Calculated properties

- VRuRh6Ir (Fmm2): r2SCAN meta-GGA second-largest principal plasma energy ħω_p as a fraction of the largest 0.86, solar absorptance of a flat surface 21 %, daylight transmittance at a film thickness of 10 nm 8 %, plasmonic figure of merit −ε′/ε″ at 633 nm 0.76, R at 633 nm 78 %, ΔR between polarizations at 633 nm 0 points
- OsAlP (Aea2), (101) surface: r2SCAN+rVV10 (remark: may be polar) surface formation energy 1.80 J/m2